Simulation summary

r2SCAN+rVV10 run on isolated slab with 5 metal-atom layers built from bulk P42/nmc ZrO2 in the (101) orientation, indexed to lattice parameters 3.6, 3.6 and 5.2 Å, peroxo groups on both faces, from 4 added O per 45 Å² cell on each (remark: not checked against measurements) finished: percent change in the distance between cation planes 1 and 2 with respect to the bulk (counting from the side with the higher vacuum level) = 3.6 %, percent change in the distance between cation planes 2 and 3 with respect to the bulk (counting from the side with the higher vacuum level) = 0.6 %, percent change in the distance between cation planes 3 and 4 with respect to the bulk (counting from the side with the higher vacuum level) = 1.5 %, percent change in the distance between cation planes 4 and 5 with respect to the bulk (counting from the side with the higher vacuum level) = 5.8 %
r2SCAN+rVV10 run on isolated slab with 3 metal-atom layers built from bulk P42/nmc Hf0.5Zr0.5O2 in the (001) orientation, orientation given in the axes of a 3.6 × 3.6 × 5.2 Å cell, Hf planes alternating with Zr planes, both faces clean (remark: this method missed its lab check) finished: relative change in interlayer spacing from the bulk value for cation layers 1 and 2 (layer 1 at the surface, mean of the two faces) = 2.2 %
r2SCAN+rVV10 run on slab model of the monoclinic HfO2 (110) surface (P21/c, free-standing, 8 cation layers), surface loading of 3 NH3 for every 38 Å² of each face (remark: not checked against measurements) finished: relative change in interlayer spacing from the bulk value for cation layers 1 and 2 (layer 1 at the surface, mean of the two faces) = -4.8 %, relative change in interlayer spacing from the bulk value for cation layers 2 and 3 (layer 1 at the surface, mean of the two faces) = 1.8 %, relative change in interlayer spacing from the bulk value for cation layers 3 and 4 (layer 1 at the surface, mean of the two faces) = -1.3 %, relative change in interlayer spacing from the bulk value for cation layers 4 and 5 (layer 1 at the surface, mean of the two faces) = 0.7 %
r2SCAN+rVV10 run on free-standing (01-11) film of 6 cation layers cut from hexagonal (P-3m1) La2O3, indices based on a 3.9 × 3.9 × 6.1 Å unit cell, 2×1 supercell, coverage of 1 H2O per 55 Å² on each side (remark: not checked against measurements) finished: relative change in interlayer spacing from the bulk value for cation layers 1 and 2 (layer 1 at the surface, mean of the two faces) = 0.4 %, relative change in interlayer spacing from the bulk value for cation layers 2 and 3 (layer 1 at the surface, mean of the two faces) = 0.5 %, relative change in interlayer spacing from the bulk value for cation layers 3 and 4 (layer 1 at the surface, mean of the two faces) = -0.1 %